Calculated properties

When titanium monoaluminide (P4/mmm, No. 123) (CuAu-type (L1₀) structure in equal triaxial tension (negative pressure)) is calculated with r²SCAN (remark: run without spin, though a magnetic state lies lower at the highest stress), the engineering volume strain εV at a direction-averaged linear strain of 0.8% is 2.4 %, the engineering volume strain εV at a direction-averaged linear strain of 2% is 6.1 %, the engineering volume strain εV at a direction-averaged linear strain of 4% is 12.5 %, the engineering volume strain εV at a direction-averaged linear strain of 6% is 19.1 %, the engineering volume strain εV at a direction-averaged linear strain of 8% is 26.0 % and the engineering volume strain εV at a direction-averaged linear strain of 10% is 33.1 %.
We ran rev-vdW-DF2 on an ordered monolayer of the carboxylic acid C13H23F3O2 (R-COOH → RCOO* + ½ H2, R = 12,12,12-trifluorododecyl) on clean Al(111) (grafting density 4.15 molecules/nm², 2 per simulation cell) (remark: this kind of calculation missed its lab check; such changes were mostly too negative; a thicker slab binds a little more weakly) and found that its ΔWF upon coating is -0.27 eV.
We ran rev-vdW-DF2 on the reaction Hf(cyclo[C(CH2)CHCHCHCH])(MeCp)* → Hf(MeCp)* + cyclo[C(CH2)CHCHCHCH]* on Si-terminated HfSi(210) (axes b < c < a) (remark: this method missed its lab check; an adsorbate's ring lies on the surface, and has nearly left its metal) and found that its energy barrier for the surface reaction from the adsorbed initial state is 0.83 eV.
We ran PBE0-D3(BJ)/SMD//B3LYP-D4 with no outer waters on the aqueous conversion of [Ag(C2H4NO2)2]⁻ (distorted T-shaped, singlet, ligand bound by 2 amine N and 1 carboxyl O) to [Ag(C2H4NO2)2]⁻ (seesaw, singlet, ligand bound by 2 amine N and 2 carboxyl O) (ligand, in any protonation state: glycinate) (remark: not checked against measurements) and found that its standard Gibbs energy change at 25 °C is 1.9 kJ mol⁻¹.
We ran harmonic transition-state theory on rev-vdW-DF2 on the reaction O2* → 2 O* on Hf/N-terminated HfN(100) (remark: this method missed its lab check on barriers; no saddle was found on the path) and found that its log₁₀ of the forward rate constant kf (s⁻¹) at 200 °C is 13.0, its log₁₀ of the forward rate constant kf (s⁻¹) at 300 °C is 13.1, its log₁₀ of the forward rate constant kf (s⁻¹) at 400 °C is 13.1, its log10(k_rev/s⁻¹) at 300 °C, per site at unit coverages is -14.1 and its log₁₀ of the surface reaction probability per collision from the gas phase at 300 °C is 0.0.
We ran HSE06 on a Mg–Be defect pair (Mg_Ga–Be_Ga) in wurtzite gallium mononitride (charge -1, spin 1/2, about C1 symmetry, nucleus: Ga with 4 N at 1.94 to 1.96 Å, 3.43 Å from the atom with the most spin) and found that its ⁶⁹Ga quadrupolar coupling constant CQ is -8.82 MHz, its ηQ is 0.52, its spin density integrated over the atom's Voronoi cell is -0.003 electrons, its site-projected net spin of s character (PAW sphere) is -0.001 electrons, its atomic p spin population ρp (PAW sphere) is -0.002 electrons and its Nd↑ − Nd↓ in the atom's PAW sphere is 0.001 electrons.
When the reaction SiH3N(CH3)2* → SiH2N(CH3)2* + H* on Si-terminated CoSi2(111) precovered with 3.4 (EtCp) per nm² (1.49 nm² cell) is calculated with RPBE//rev-vdW-DF2 (remark: the layer has a lower arrangement that the search missed; the barrier may be too high, as the path starts above the reactants' lowest state; the reactant is unbound in this method, so this means little), the energy barrier for the surface reaction from the adsorbed initial state is 3.12 eV.
We ran r2SCAN+rVV10 on the band of the skeletal bend at CH bonded to two C and Co (mixed with the antisymmetric Co-C stretch of CH bonded to two C and Co; 2 modes per cell) at the reacting site after the step CoCp(CO)2 → Co(C5H5)(CO)* + CO* on clean Mo(110) (1.1 nm² surface cell) (remark: such values missed their lab check in r2SCAN+rVV10; the product may have lower forms) and found that its lowest harmonic normal-mode frequency within the band is 587 cm⁻¹ and its max. harmonic freq. in the band is 591 cm⁻¹.
We ran rev-vdW-DF2 on the band of the Hf-O stretch of O bonded to Hf and O (mixed with the bend of OH bonded to Hf and Si; 2 modes per cell) at the reacting site after the step O-HfCl3* + H2O2 → O-HfCl2(OOH)* + HCl (earlier: HfCl4 binds at O-H and loses Cl as HCl) on α-cristobalite SiO2(101) slab bearing 4.9 single silanols (≡Si-OH) per square nanometer of surface (1.6 nm² surface cell) (remark: the product may have lower forms) and found that its bond length averaged over the stretching bonds is 2.058 Å.
When an O atom (neighbours Ga at 1.86 Å (which has 4 O), Ga at 1.87 Å (4 O), In at 2.17 Å (5 O); 2.55 Å from the defect) at an O vacancy (charge +2; the missing O was bonded to 3 In and 1 Ga; nearest metals In at 2.0 Å, In at 2.2 Å, Ga at 2.4 Å, In at 2.8 Å and Zn at 3.6 Å) in a-InGaZnO4 at a low density of 4.75 g/cm³ is calculated with r²SCAN (remark: not checked against measurements; a learned potential made the glass; includes a lasting rearrangement of the glass; without the cell's charged background, about 0.2 eV higher per unit of positive charge; with the core hole its sign may differ), the initial-state O 1s core-level binding energy shift relative to the O average in the defect-free film is 0.62 eV and the initial-state oxygen 1s core-electron binding energy minus that of the same atom without the defect is 0.87 eV.
When a surface N atom (bonded to 3 Si; 2.0 Å below the adsorbate-free surface's top heavy atom; one of 2 alike) beside intact adsorbed acetic acid on bare (10-10) face of beta-Si3N4 (surface coverage 0.76 nm⁻²) is calculated with r2SCAN ΔSCF on r2SCAN+rVV10 geometries (remark: its lab check passed, but had no case like this; at best metastable, as a reacted form is lower; a bond of the surface opens), the N 1s BE (vs. E_vac of the adsorbate-free surface, one-point calibration to experiment) is 403.17 eV, the N 1s binding energy shift relative to the substrate peak is -0.34 eV, the initial-state part of BE(N 1s) − BE(substrate N 1s) is -0.15 eV and the N 1s XPS shift due to final-state effects, measured from the substrate's own peak is -0.19 eV.
We ran DD-RSH-CAM on a Li dopant on a Ga site in ordered Ga0.125Al0.875N (Cm, No. 8) (atomically ordered alloy) and found that its charge-state transition level (+/3+) referenced to the VBM is 0.56 eV, its charge-state transition level (+/3+) under the CBM is 5.43 eV, its charge-state transition level (0/+) referenced to the VBM is 1.05 eV, its charge-state transition level (0/+) under the CBM is 4.94 eV, its charge-state transition level (-/0) referenced to the VBM is 1.71 eV and its charge-state transition level (-/0) under the CBM is 4.28 eV.
We ran rev-vdW-DF2 on the band of the bend of OH bonded to three La (mixed with the bend of OH bonded to two La; the 2nd highest in wavenumber of 4 such; one mode per cell) at the reacting site before the step O-H* + HfCl4 → O-HfCl3* + HCl on hydroxylated hexagonal La2O3(0001), with 10.0 OH per nm² (1.2 nm² cell) (remark: such values missed their lab check in r2SCAN+rVV10; one of several forms of this termination) and found that its band position (harmonic approximation) is 665 cm⁻¹.
We ran PBEsol on HSE06 geometries on P on the Ga site in cubic gallium monophosphide (charge -1, spin 1/2, about C3v symmetry, nucleus: P with 3 P at 2.29 to 2.30 Å, part of the defect and with the most spin) and found that its spin density integrated over the atom's Voronoi cell is 0.266 electrons.
When an Ir dopant on a Ti site in rutile titanium(IV) oxide (total magnetization (μB): 2 for q = +1, 1 for q = 0) is calculated with HSE06 (remark: depends on the cell's size; such values missed their lab check), the full width at half maximum of the emission band at 0 K for electron capture at charge +1 is 0.43 eV.
When an O vacancy near the interface of orthorhombic Hf0.5Zr0.5O2(100) on amorphous Al2O3 (2.9 Å into the amorphous Al2O3 from interface 2, at a site bonded to 3 Al) is calculated with HSE06 (remark: one site in one model; the glass itself may hold the carrier; a lower structure may be missing; this method missed its lab check), the defect charge transition energy (+2/0) above the valence band edge of orthorhombic Hf0.5Zr0.5O2 is 4.76 eV, the (+2/0) transition level below the conduction band minimum of orthorhombic Hf0.5Zr0.5O2 is 0.81 eV, the Et − Ev (+2/0), a-Al2O3 is 4.39 eV and the Ec − E(+2/0), amorphous Al2O3 is 1.05 eV.